According to transition-state theory on HSE06-D3(BJ)//r2SCAN+rVV10 with a ωB97M-V cluster correction, the etch step (*O)3Si(OCH3) + HF(g) + H2O(g) → (*O)2SiF(OCH3) + *OH + H2O(g) (HF breaking the Si-O back bond, with H2O as the proton's relay) on α-cristobalite SiO2(101) surface with 4.9 OCH3 groups per nm² (1.63 nm² surface cell) (remark: r2SCAN+rVV10 missed its lab check on barriers; the products lie above the transition state) has a log₁₀ of the surface reaction rate constant k (s⁻¹) from the adsorbed state at 25 °C of -12.8, a log₁₀ of the surface reaction rate constant k (s⁻¹) from the adsorbed state at 250 °C of -2.5 and a log₁₀ of the surface reaction rate constant k (s⁻¹) from the adsorbed state at 600 °C of 2.9. According to transition-state theory on HSE06-D3(BJ)//r2SCAN+rVV10, the etch step (*Ge)2(*GeF)GeF + H2O(g) + H2O(g) → (*Ge)2(*GeF)Ge(OH) + HF(g) + H2O(g) (H2O replacing F, with a second H2O as the proton's relay) on Ge(100)(2×1) with two F atoms per dimer (one on each Ge) (1.28 nm² surface cell) (remark: r2SCAN+rVV10 missed its lab check on barriers; the products lie above the transition state) has a log₁₀ of the surface reaction rate constant k (s⁻¹) from the adsorbed state at 25 °C of 6.7, a log₁₀ of the surface reaction rate constant k (s⁻¹) from the adsorbed state at 250 °C of 8.9 and a log₁₀ of the surface reaction rate constant k (s⁻¹) from the adsorbed state at 600 °C of 9.9. According to transition-state theory on HSE06-D3(BJ)//r2SCAN+rVV10 with a CCSD(T) cluster correction, the etch step (*N)2(*NH)Si(OH) + HF(g) + NH3(g) → (*N)2SiF(OH)···*NH2 + NH3(g) (HF adding across the Si-N back bond (to *NH), with NH3 as the proton's relay) on β-Si3N4(0001) surface with 6.0 OH groups and 6.0 NH groups per nm² (1.50 nm² surface cell) (remark: r2SCAN+rVV10 missed its lab check on barriers; a higher saddle may lie on the way; a lower path may exist; a proton is already shared or passed in the adsorbed state; the products lie above the transition state; the saddle covers only a later part of the step; the surface is metastable, as it has a lower form) has a log₁₀ of the surface reaction rate constant k (s⁻¹) from the adsorbed state at 25 °C of -14.1, a log₁₀ of the surface reaction rate constant k (s⁻¹) from the adsorbed state at 250 °C of -2.4 and a log₁₀ of the surface reaction rate constant k (s⁻¹) from the adsorbed state at 600 °C of 3.8. At the transition-state theory on rev-vdW-DF2//r2SCAN+rVV10 level, the reaction Si-H* + P(NMe2)3 → Si-P(NMe2)2* + HNMe2 (ligand exchange on a hydrogen-ended surface) on Si(100)-(2×1) with a monolayer of hydrogen (one H on every dimerized Si) (1.18 nm² supercell) (remark: not checked against measurements) shows a log10 k for the surface reaction of the adsorbed reactant (k in s⁻¹, 100 °C) of -1.4, a log10 k for the surface reaction of the adsorbed reactant (k in s⁻¹, 200 °C) of 1.7, a log10 k for the surface reaction of the adsorbed reactant (k in s⁻¹, 300 °C) of 3.7 and a log10 k for the surface reaction of the adsorbed reactant (k in s⁻¹, 400 °C) of 5.1.